- SrGa2O4 (strontium gallate) (space group P63, #173): r2SCANh optical dielectric constant 3.07, lowest zone-center optical phonon frequency 47 cm⁻¹, ω_max(Γ) with LO–TO splitting 826 cm⁻¹
- Na2Ti12O25 (space group P1, #1): hybrid DFT (HSE06) optical dielectric constant 4.45, lowest zone-center optical phonon frequency 43 cm⁻¹, ω_max(Γ) with LO–TO splitting 1031 cm⁻¹
- ScSbO3 (space group R3m, #160): DFT (r2SCAN) optical dielectric constant 4.36, lowest zone-center optical phonon frequency 191 cm⁻¹, ω_max(Γ) with LO–TO splitting 705 cm⁻¹, average frequency of the IR-active modes 328 cm⁻¹
- forsterite (magnesium orthosilicate) (space group Pnma, #62): r2SCANh optical dielectric constant 2.67, lowest zone-center optical phonon frequency 104 cm⁻¹, ω_max(Γ) with LO–TO splitting 1090 cm⁻¹